Calculated properties

With rVV10, we obtain for BiGeS7Sb3 in P3m1 a density of 4.861 g/cm³, a mean distance to the nearest neighbour of 2.751 Å, a lattice constant a of 3.983 Å, a lattice constant c of 21.67 Å and a mean distance from the S site to its first shell of neighbours of 2.828 Å. With PBE, we obtain for Cd2MgS5Zn2 in R3m a density of 3.889 g/cm³, a mean distance to the nearest neighbour of 2.434 Å, a lattice constant a of 4.016 Å, a lattice constant c of 49.54 Å and a mean distance from the S site to its 4 nearest neighbours of 2.467 Å.